r²SCAN+rVV10 predicts that a Rh8Nb(001) slab (I4/mmm) (film thickness 7.6 Å) has a surface energy of 3.11 J/m2.

hybrid DFT (HSE06) predicts that a (010) film of MgPd3P (about 8 Å thick (on the ordered crystal's own axes), with Li for the outermost Mg) has a density of states within about 0.2 eV of the Fermi level of 0.424 states/eV per atom.

DFT (r2SCAN) predicts that a vanadium dopant on a titanium site in CoMoTi2 (Fm-3m) (substitution level 1/16) has a substitution energy of 0.02 eV.

BLYP predicts that a tantalum dopant on an aluminum site in AlWO4 (C2/m) (substitution level 1/6) (remark: doubtful: it includes the strain energy of another functional's geometry) has a substitution energy of 1.41 eV.

DFT (r2SCAN) predicts that a η-uranium(VI) oxide(100) slab (film thickness 5.2 Å) has a surface energy of 0.52 J/m2.

r²SCAN+D3(BJ)-ATM gives the neutral calcium vacancy in Ca2K2PAs (P4mm) (periodic cell with 24 atoms) a computed widest gap near the Fermi level of 1.452 eV and a computed gap between filled and empty levels of 0.000 eV.

optB88-vdW predicts that a germanium dopant on an antimony site (site 3 of 4) in a sheet of In2Sb4Se4Te5 (Ge doping level: 12.5%) (remark: doubtful) has a work function of 5.32 eV.

DFT (r2SCAN) gives a Ga2Sc4O(100) slab (I4/mmm) (film thickness 10.4 Å) a density of states within about 0.2 eV of the Fermi level of 0.700 states/eV per atom.

HSE12s predicts that potassium pentaselenide (K2Se5) (C2/m) has a computed band gap of 1.58 eV.

r²SCAN+D3(BJ)-ATM+SOC gives Ga6Cu5ScSi (Cm) (two solute atoms near each other) a density of states within about 0.4 eV of the Fermi level of 0.253 states/eV per atom.

DFT (r2SCAN) predicts that Cr substituting for W (next to 6 S) in WMoS2Se2 (P-6m2) (1 in 6) (remark: doubtful: it includes the strain energy of another functional's geometry) has a substitution energy of 1.03 eV.

DFT (r2SCAN) gives the (010) surface of Mn3ReO6 (P21/c) (10.5 Å film) (remark: not the ground state; doubtful) an electron affinity of 4.77 eV.

PET-OMat-S (machine-learned potential) predicts that the (010) surface of Sn2GeSi (Ama2) (12.1 Å film, hydrogen-capped) (remark: doubtful: the cell's symmetry or starting geometry may have kept it from a lower structure) has a surface energy relative to the bulk and H2 molecules of 0.397 J/m².

DFT (LDA) gives a neutral F interstitial in GaAl6P6As (R3m) (42-atom cell, from the pure elements) (remark: doubtful: it includes the strain energy of another functional's geometry) a defect formation energy of -2.51 eV.

PET-MAD-S 1.6 (machine-learned potential) predicts that a neutral Xe interstitial in YScCSe (R3m) (64-atom cell, from the pure elements) has a defect formation energy of 8.52 eV.

PET-OMat-S (machine-learned potential) gives an indium dopant on a cadmium site in hexagonal lithium cadmium borate (substitution level 1/6) a substitution energy of 0.30 eV.

DFT-PBEsol gives a GaNiZr4(101) slab (P4/mcc) (film thickness 6.1 Å) a surface energy of 1.87 J/m2.

HISS gives VFrTe2 (C2/c) a net moment of 0.50 μB/atom.

DFT-PBEsol gives Pd5Zn6 (C2/m) (remark: doubtful: it relaxed to a cell whose proportions differ from the given one's by over 8%) a density of states within about 0.4 eV of the Fermi level of 0.310 states/eV per atom, a shear modulus (Hill average) of 38.35 GPa, a Young's modulus (Hill average) of 105.4 GPa, a Poisson's ratio (Hill average) of 0.374, a longitudinal speed of sound in a polycrystal of 4.441 km/s and a transverse speed of sound in a polycrystal of 1.991 km/s.

DFT-PBEsol gives Al5CoRu4 (P4/mmm) a density of states within about 0.2 eV of the Fermi level of 0.740 states/eV per atom.

hybrid DFT (HSE06) gives the (110) surface of LiMnF4 (P21/c) (8.5 Å film) a mean distance to the nearest neighbour of 1.843 Å, a distance between the film's outermost nuclei of 8.771 Å and a shortest distance between two atoms of 1.750 Å.

DFT-PBEsol predicts that CdZnSnCaO4 (Pm) has a volume of 16.1 Å³/atom.

hybrid DFT (HSE06) gives TaTiN (P3m1) (remark: doubtful: it includes the strain energy of another functional's geometry) an energy of formation of -1.26 eV/atom.

hybrid DFT (HSE06) predicts that a FrHPo(010) slab (Amm2) (film thickness 6.2 Å) has a computed smallest direct gap of 0.940 eV.

DFT (r2SCAN) gives an iron dopant on a cobalt site in L12 Co3Ti (Pm-3m) (substitution level 1/24) (remark: doubtful) a density of states within about 0.4 eV of the Fermi level of 0.728 states/eV per atom, a spin polarisation near the Fermi level of -87.16 % and a largest spin moment on one atom of 2.467 μB.

hybrid DFT (HSE06) gives a germanium dopant on a boron site in Ba4B2N4O (Cmce) (substitution level 1/8) a substitution energy of 4.39 eV.

hybrid DFT (HSE06) gives the (100) surface of YbAg2Si2 (I4/mmm) (4.1 Å film) a computed band gap of 0.00 eV.

DFT-PBEsol predicts that a neutral iron antisite on the gallium site in Ga2Co5Fe (I4/mmm) (periodic cell with 32 atoms) has a density of states within about 0.4 eV of the Fermi level of 0.876 states/eV per atom, a spin polarisation near the Fermi level of -53.53 %, a net spin moment of the cell of 40.38 μB and a largest spin moment on one atom of 2.737 μB.

DFT-PBEsol predicts that a Zn2MgS3(010) slab (Imm2) (film thickness 11.6 Å) has a surface energy of 0.52 J/m2.

hybrid DFT (HSE06) gives CaBa8 (I4/mmm) a computed band gap of 0.00 eV.

r²SCAN+SOC predicts that the neutral tantalum vacancy in Al2TaTi5C4 (P-3m1) (48-atom supercell, elemental reference states) has a defect formation energy of 5.72 eV.

hybrid DFT (HSE06) predicts that Mg6TeSe5 (C2/m) has a bulk modulus of 63 GPa.